Calculated properties

1. amorphous Al3O3N, one He atom, at one cell's lowest site, centred 2.26 Å from the nearest atom of the undisturbed glass, closest contact He to O 2.33 Å: rev-vdW-DF2 on r2SCAN+rVV10 geometries (remark: not checked against measurements; a learned potential made the glass) incorporation energy E_inc (free-gas reference, negative means bound) 0.51 eV
2. OSG (SiCOH) with a Si-CH₂-Si to Si-O-Si ratio of 1:3 (Si₃₂C₁₆O₄₈H₃₂ cell), one HF molecule, at one cell's lowest site, centred 2.38 Å from the nearest atom of the undisturbed glass, closest contact H to O 1.61 Å: r2SCAN+rVV10 (remark: not checked against measurements; the glass is a bond-switching model) incorporation energy E_inc (free-gas reference, negative means bound) -0.59 eV, ZPE correction to E_sol 0.08 eV